Calculated properties

[r2SCAN+rVV10] monoclinic Sc₄SeS₅ (C2/m, #12): net moment = 0.00 μB per atom